Q: What does v2-sregTM give for a neutral native Mg interstitial in intermetallic Mg2Au (Pnma) (24-atom cell)?
A: The density of states within about 0.4 eV of the Fermi energy is 0.308 states/eV per atom.

Q: What does r2SCAN+SOC give for a neutral vacant Nb site (site 5 of 6) in Nb6WC2N5 (P1) (28-atom cell)?
A: The density of states within about 0.4 eV of the Fermi energy is 0.301 states/eV per atom.

Q: What does GGA-PBEsol give for La3Cu (Pnma)?
A: The density of states within about 0.4 eV of the Fermi energy is 1.289 states/eV per atom.

Task: estimate the HSEsol result for Bi incorporated on the Ge sublattice (next to 2 Ge and 2 Sn) in ordered Sn0.5Ge0.5 (Cm) (1 in 18).
Answer: density of states within about 0.4 eV of the Fermi energy 0.109 states/eV per atom

Q: What does GGA-PBEsol give for Sn incorporated on the In sublattice in intermetallic PdAu5In2 (Pbam) (1 in 8)?
A: The density of states within about 0.4 eV of the Fermi energy is 0.369 states/eV per atom.

Q: What does GGA-PBEsol give for Fe incorporated on the Ti sublattice in NiAs-type TiS (1 in 18)?
A: The density of states within about 0.4 eV of the Fermi energy is 0.600 states/eV per atom, the spin polarisation in the vicinity of the Fermi level is -1.54 %, the net magnetic moment of the simulation cell (spin only) is 2.375 μB and the largest local spin magnetic moment μ_spin is 2.393 μB.

Q: What does GGA-PBEsol give for Pt incorporated on the Fe sublattice (next to 4 Fe and 4 Ga) in D03 Fe3Ga (1 in 24) (remark: doubtful: the average over energy may be far from the value at the Fermi level itself, and can even change the other way)?
A: The density of states within about 0.4 eV of the Fermi energy is 0.895 states/eV per atom.

Task: estimate the r²SCAN result for Ag9Cu9Al16In2 (Cm) (far pair).
Answer: density of states within about 0.4 eV of the Fermi energy 0.283 states/eV per atom and pair interaction energy E_int (negative values indicate attraction) -0.146 eV